First-principles data

Task: estimate the DFT-r2SCAN result for InSrGeH(01-13) surface (P3m1) (remark: may be polar).
Answer: surface energy σ 0.75 J/m²

Q: What does DFT-r2SCAN give for Hg₈Se₇S (F-43m)?
A: The cell volume per atom is 29.1 A^3/atom.

Task: estimate the DFT-HSE06 result for AgTmS₂ (I4₁md) (remark: 4f levels left out).
Answer: theoretical minimum direct band gap 3.15 eV

Q: What does DFT-r2SCAN give for Cu15Al4Ge (P4/mmm)?
A: The √⟨v_F²⟩ is 9.66 10⁵ m/s, the a-axis plasma energy ħω_p is 7.76 eV, the plasma energy along the b direction is 7.76 eV and the plasma frequency for light polarized along c is 6.90 eV.

Task: estimate the DFT-r2SCAN result for Al₃Fe₅ (Im-3m).
Answer: E_f -0.13 eV per atom

Task: estimate the B3LYP result for scheelite-type VYO₄ (I4₁/a).
Answer: net magnetic moment μ 0.00 μB per atom

Q: What does r²SCAN+rVV10 give for ZrOS (P2₁3)?
A: The net magnetic moment μ is 0.00 μB per atom.

Task: estimate the DFT-r2SCAN result for Sn₃Mn₁₀Ge₃ (P-62m).
Answer: net magnetic moment μ 2.10 μB per atom

Task: estimate the DFT-r2SCAN result for TlZr₃C₂ (P6₃/mmc).
Answer: E_f -0.87 eV per atom

Task: estimate the DFT-r2SCAN result for the (20-1) surface of Ag2VO2(PO4) (C2/m).
Answer: surface energy σ 0.36 J/m²

Task: estimate the DFT-r2SCAN result for VSi (R-3m).
Answer: cell volume per atom 14.6 A^3/atom

Task: estimate the DFT-HSE06 result for VO (Pmmn).
Answer: net magnetic moment μ 0.00 μB per atom

Task: estimate the DFT-r2SCAN result for SnPdHo (Pnma).
Answer: theoretical density 9.96 g/cm3, formation energy with respect to competing phases 11 meV per atom and N(EF) 0.41 per eV per atom

Task: estimate the G0W0 from r²SCAN, with the vacuum from r²SCAN result for the (010) surface of PbBiO2Cl (Cmcm).
Answer: ionization energy (G0W0) 7.60 eV and electron affinity from one-shot GW 4.11 eV

Task: estimate the the study of a defect (r²SCAN+rVV10, against HSE06's band edges) result for interstitial Fe in Bi2S3 (Pnma).
Answer: defect formation energy for a midgap Fermi level, minimized over the allowed atomic chemical potentials -0.12 eV and formation energy of the interstitial with the Fermi level at midgap, referenced to the pure element -0.43 eV

Task: estimate the DFT-r2SCAN result for Nb₅Ge (Cmmm).
Answer: theoretical density 8.51 g/cm3, formation energy with respect to competing phases 65 meV per atom and N(EF) 0.70 per eV per atom

Q: What does DFT-r2SCAN give for Au₃Ca₂As (Cmce)?
A: The net magnetic moment μ is 0.00 μB per atom.

Task: estimate the r²SCANh result for InGa28Al3O48 (P1).
Answer: net magnetic moment μ 0.00 μB per atom

Q: What does DFT-r2SCAN give for Nb₅MgB₂ (I4/mcm)?
A: The E_f is -0.18 eV per atom.

Task: estimate the DFT-r2SCAN result for Ga₃Co₈Mn₄Si (Pm-3m).
Answer: cell volume per atom 11.3 A^3/atom

Q: What does DFT-HSE06 give for VCuP₂Se₆ (P1)?
A: The theoretical band gap is 1.40 eV.

Task: estimate the DFT-r2SCAN result for Bi₄Te₅S (R-3m).
Answer: shear modulus μ 14 GPa and elastic modulus (E) 33 GPa

Task: estimate the DFT-HSE06 result for TiTl₂Ge₃O₉ (P6₃/m).
Answer: E_f -1.82 eV per atom

Q: What does DFT-r2SCAN give for FeB-type TiSi(211) surface (slab: large)?
A: The ΔE_ads(CO) at the r²SCAN level is -2.026 eV.

Q: What does DFT-HSE06 give for SrVTeO6 (P-31c)?
A: The theoretical band gap is 3.05 eV.

Q: What does DFT-r2SCAN give for CrIn₃Bi₁₂O₂₈(101) surface (P1)?
A: The surface energy σ is 0.49 J/m².

Task: estimate the r²SCAN+rVV10 result for La₄Ge₂Bi (I-42d).
Answer: cell volume per atom 30.8 A^3/atom

Task: estimate the DFT-r2SCAN result for CeGeO₄(001) surface (I4₁/a).
Answer: valence band maximum below the vacuum level 7.36 eV

Q: What does r²SCAN+rVV10 give for CdMg₂O₃ (P-3m1)?
A: The E_f is -2.40 eV per atom.

Q: What does RPBE give for L12 Ni₃Co(111) surface?
A: The non-dissociative N₂ adsorption energy with the RPBE functional is -0.25 eV.

Q: What does the study of adsorption in HSE06+D4 (starting from r²SCAN's structures) give for monoclinic NbDyO₄(010) surface?
A: The adsorption energy E_ads of OH calculated using HSE06 with the D4 dispersion correction is 2.106 eV.

Q: What does DFT-r2SCAN give for Sc₄Ba₃O₉ (R-3)?
A: The theoretical minimum direct band gap is 4.23 eV.